Simulation summary

r²SCAN gives the Ge_Si–F_C complex in 4H-carborundum (4H polytype, charge -1, on the C site with 4 Si at 1.88 to 1.90 Å and the Si site with 4 C at 1.88 to 1.89 Å) (remark: such values missed their lab check) an initial-state C 1s binding-energy shift from the perfect crystal (one atom 2.5 Å from the defect's centre) of 0.05 eV, an initial-state C 1s binding-energy shift from the perfect crystal (one atom 2.7 Å from the defect's centre) of -0.29 eV, an initial-state C 1s binding-energy shift from the perfect crystal (one atom 2.9 Å from the defect's centre) of -0.37 eV, an initial-state C 1s binding-energy shift from the perfect crystal (one atom 3.0 Å from the defect's centre, the lower in value of 2 sorts there) of -0.19 eV, an initial-state C 1s binding-energy shift from the perfect crystal (one atom 3.0 Å from the defect's centre, the higher in value of 2 sorts there) of 0.12 eV and an initial-state C 1s binding-energy shift from the perfect crystal (one atom 3.5 Å from the defect's centre, the lower in value of 2 sorts there) of -0.46 eV.